Computed values

| compound | symmetry | theory | atomic volume [Å³ per atom] |
|---|---|---|---|
| tetragonal BaRuIrGe$_2$ | I$\bar{4}$m2 | r2SCAN | 21.0 |
| CaLa2P | R-3m | r2SCAN+SOC | 37.7 |